Calculated properties

| Formula | Space group | Functional | Remark | Result | measured |
|---|---|---|---|---|---|
| NaCl-type PrAs | - | HSE06+D3 | - | heat of formation -1.78 eV per atom | formation enthalpy = -73.4 kcal/mol (NaCl structure) |
| NaBa4Sb3O12 | Im-3m | r2SCANh | - | lattice parameter a 8.273 Å | a = 8.221 Å (cubic) |
| gahnite (ZnAl2O4) | - | r²SCAN | - | lattice parameter a 8.085 Å | a = 8.08 Å (spinel) |
| chalcopyrite AgGaTe2 | - | OFR2 | without LO-TO splitting | top zone-centre optical mode 202 1/cm | - |